Task: estimate the r2SCAN meta-GGA result for interstitial Br (Br_i) in W (wolfram) (Im-3m) (bromine in its most stable position, adjacent to 5 W, with off-site displacement of host W).
Answer: shortest Br-W distance 2.23 Å and distance of Br from the nearest ideal W site (a vacated one) 1.48 Å